ScGa2 on AlGaN2(000-1); DFT (r2SCAN); interface energy 0.66 J m-2
BePd in contact with Si(001); DFT (r2SCAN); interface energy 0.56 J m-2
ErSi in contact with Si(001), with In segregation; DFT (r2SCAN); interface energy 1.00 J m-2
BeAu on ZnO(0001); DFT (r2SCAN); interface energy -3.22 J m-2
MoRh3 in contact with Ge(110); DFT (r2SCAN); interface energy -0.05 J m-2
TaSn2 in contact with SiGe(110); DFT (r2SCAN); interface energy 1.00 J m-2
ScPd3 in contact with 4H-SiC(0001); DFT (r2SCAN); interface energy 1.38 J m-2
WC in contact with ZnO(10-10); DFT (r2SCAN); interface energy 2.81 J m-2
TaNi3 in contact with 3C-SiC(001); DFT (r2SCAN); interface energy 1.88 J m-2
ScB12 in contact with SiGe(110); DFT (r2SCAN); interface energy 1.58 J m-2
ScGe in contact with Cd2SeTe(001); DFT (r2SCAN); interface energy -0.67 J m-2
Hf3Si2 in contact with Si(111), with S segregation; DFT (r2SCAN); interface energy 0.52 J m-2